DFT results

6H-SiC [P6$_3$mc, hexagonal], +3% biaxial (11$\bar{2}$0) strain at constant perpendicular cell length by r2SCAN => minimum optical phonon frequency ω$_{min}$ at the Γ point (imaginary modes negative) 143.2 cm⁻¹, orientationally averaged electronic relative permittivity ε$_r$,∞ 6.793, direction-averaged n(0) 2.606; vs experimental value: unstrained SiC (6H, P63mc): electronic permittivity = 6.7 (300 K), refractive index = 2.6 (visible range)
Hf$_2$CrN [P6$_3$/mmc, hexagonal] by r2SCAN (remark: not the ground state) => minimum optical phonon frequency ω$_{min}$ at the Γ point (imaginary modes negative) 46.92 cm⁻¹